Compound	Space group	Case	Functional	Remark	Result
ZnO	-	Cu–Mg complex (Cu_Zn–Mg_Zn), charge 0, spin 1/2, about C1 symmetry, nucleus: O with 4 Zn at 1.97 to 1.98 Å, 4.94 Å from the atom with the most spin	r2SCAN on HSE06 geometries	-	¹⁷O C_Q -0.32 MHz; spin density integrated over the atom's Voronoi cell 0.006 electrons
single B atom on free-standing 1L h-BN with a one-ring hexavacancy	-	-	RPBE-D3(0) on r2SCAN+rVV10 geometries	barely checked against measurements	BE at the most stable site (vs. gas-phase atom, positive if bound) 6.49 eV; ΔE vs a pristine-sheet adatom (deepest site) -5.92 eV
corundum (Al2O3)	-	C–Y complex (C_Al–Y_Al), charge 0, spin 1/2, about C1 symmetry, nucleus: O with 4 Al at 1.84 to 1.97 Å, 2.54 Å from the atom with the most spin	HSE	-	¹⁷O isotropic hyperfine coupling constant -6.31 MHz; anisotropic ¹⁷O hyperfine coupling constant b (A∥ = a + 2b) -2.83 MHz; ¹⁷O C_Q 2.82 MHz; η_EFG 0.47; spin density integrated over the atom's Voronoi cell 0.018 electrons; net s-electron spin within the atom's projector augmented-wave sphere 0.001 electrons
amorphous In-Ga oxide (In:Ga = 1:2)	-	O atom (bonded to 1 In and 2 Ga; 3.51 Å from the defect) (the lower in coupling of 2 such) at an O vacancy (charge +2; the missing O was bonded to 2 In and 1 Ga; nearest metals In at 1.6 Å, Ga at 2.6 Å, In at 2.6 Å, Ga at 3.1 Å and Ga at 3.6 Å)	HSE06 on r2SCAN geometries	such values missed their lab check; a learned potential made the glass; includes a lasting rearrangement of the glass	¹⁷O C_Q 4.73 MHz
clean (111) surface of aluminum	-	band of the antisymmetric N-C stretch of CH3 bonded to N (mixed with the rock of CH3 bonded to N; the lower in wavenumber of 2 such; one mode per cell) at the reacting site before the step SiMe3* → SiMe2* + Me* (earlier: SiMe3(NMe2) dissociates at its bond to NMe2), 1.1 nm² surface cell	GGA-PBEsol	-	bond length averaged over the stretching bonds 1.467 angstrom
BN	F-43m	interstitial H, charge 0, C3v symmetry, atom: the defect's H, with 1 N and 1 B as neighbours	r²SCAN	-	largest eigenvalue of the on-site force-constant matrix (all other atoms held fixed) 26.9 eV/Å²; middle eigenvalue of the on-site force-constant matrix with all other atoms held fixed 3.92 eV/Å²; lowest eigenvalue of the single-atom Hessian (all other atoms frozen) 3.91 eV/Å²; ΔZPE (H − D, harmonic approximation) 85 meV
film of Hf0.5Zr0.5O2 on SiO2-covered Si(001)	-	O atom (bonded to 2 Si at 1.64 Å with an angle of 149°; 1.6 Å from the defect's centre; at the Si/SiO2 interface at the channel's lower face) at a Si dangling bond (backed by two Si and one O) (charge 0; spin moment 1 μB; 0.5 Å into the Si from the Si/SiO2 interface at the channel's lower face) in a stack	r2SCAN ΔSCF on HSE06 geometries	atoms' shifts narrowly missed their lab check; one small model of the interface; the mean of any spin-split line	E_B(O 1s, with defect) − E_B(O 1s, same atom without defect) -0.08 eV
monoclinic HfO2	#14	Mg–Sc complex (Mg_Hf–Sc_Hf), charge-state-specific ground-state geometry	r²SCAN	not checked against measurements	algebraically smallest eigenvalue of P_ij, the elastic dipole tensor, in the -1 charge state with E_F at the valence-band edge (positive if the crystal expands) -6.4 eV; second-largest principal value of the elastic dipole tensor P_ij at q = -1 with the Fermi level at the valence band edge (positive sign for expansion) -1.2 eV; maximum principal elastic dipole, charge -1, E_F − E_VBM = 0 (positive for expansion) 7.3 eV
a-Ga-Zn-O (cation ratio Ga:Zn = 5:1)	-	O atom (bonded to 3 Ga at 1.85 to 1.95 Å), undefected host, quenched structure no. 3	r2SCAN with semicore states	such values missed their lab check; a learned potential made the glass	¹⁷O C_Q 4.95 MHz
zinc blende AlN with B on 16.7% of the cation sites and Lu on 16.7% of the cation sites	-	stress-free, one quasi-random Al32B8Lu8N48 cell	HSE06 on r2SCAN+rVV10 geometries	not checked against measurements	relative energy with respect to the wurtzite phase 60.7 meV per formula unit
Al2O3/As-terminated In0.5Ga0.5As(001)	-	As atom (bonded to 1 Ga at 2.45 Å, 1 Al at 2.59 Å and 1 In at 2.67 Å; 2.3 Å from the defect's centre; 0.8 Å into the In0.5Ga0.5As from the interface) at an As dangling bond (backed by one Al, one Ga and one In) with added OH (charge -2; 0.1 Å into the In0.5Ga0.5As from the interface) in a stack	r2SCAN ΔSCF on HSE06 geometries	atoms' shifts narrowly missed their lab check; one small model of the interface; the alloy is an ordered stand-in; the passivant doesn't stay bonded at the defect; the defect has rebonded away from its first site	As 3d binding energy shift referenced to the average in the interior of defect-free In0.5Ga0.5As -0.82 eV
GaP(001)-2×4 mixed-dimer surface, clean	-	reaction Si2H6(g) → SiH3* + SiH3* (dissociative adsorption; SiH3 goes to the Ga atom and SiH3 to the P atom) at the two atoms of one dimer (bare Ga and bare P), cell area 2.36 nm²	RPBE//r2SCAN+rVV10	r2SCAN+rVV10 missed its lab check on barriers; the path's product lies well above the lowest	E_a (from the adsorbed state) 0.95 eV; barrier height measured from the separated reactants 1.14 eV; E_a,rev 0.52 eV; overall activation energy (maximum energy increase from any state to any later state) 1.14 eV
amorphous SiO2 with 4.1 OH/nm²	-	band of the antisymmetric deformation of CH3 bonded to C (2 modes per cell) at the reacting site after the step O-H* + SiMe3(OEt) → O-SiMe2(OEt)* + CH4, 1.5 nm² surface cell	GGA-PBEsol	not checked against measurements; one small patch, and a learned potential made the glass; the product may have lower forms; rough, from few k-points	sum of the two in-plane components of the infrared intensity per cell 5.6 km/mol
amorphous WO3	-	reaction W-O + NH3 → W-NH2 + H-O of one molecule with one W-O bond, at one 1.69 Å bond picked as typical, with the attacked W bonded to 6 O, and the leaving O to 1 W	rev-vdW-DF2 on r2SCAN+rVV10 geometries	barely checked against measurements; a learned potential made the glass; its cells are open ones, with large voids; probably about 0.2 eV too low, to judge by coupled cluster on molecules; the search is unsure in glasses with a metal; the attacked bond doesn't fully break	E(TS) − E(free molecule) − E(empty glass) 0.90 eV
one Ni atom filling a single Si vacancy 5.1 Å beneath the Si/Ti-terminated (0001) facet of Ti5Si3	-	-	rev-vdW-DF2	this method missed its lab check on pure metals	substitution energy relative to bulk Si and ferromagnetic bulk Ni 1.59 eV
MeSH adsorbed on bare monoclinic ZrO2(-111)	-	coverage 0.75 per nm², intact	r2SCAN+rVV10	at best metastable, as a reacted form is lower in r2SCAN+rVV10	Bader net charge on the adsorbed molecule or its fragments 0.05 e; ΔE_vac on adsorption -0.26 eV